Calculated properties

crystal; symmetry; functional; calculated Eg^dir [eV]
SnTeS4; C2/m; rVV10; 0.886